Computed values

Calculations on a two-dimensional crystal of Ge₂PBr in Pmn2₁ (1L) with LDA yield a cleaving energy of 0.19 J m-2. With WC, we obtain for YScIn2N4 in Pmm2 (remark: doubtful) a hole conductivity effective mass (directional harmonic mean) of 0.701 m0.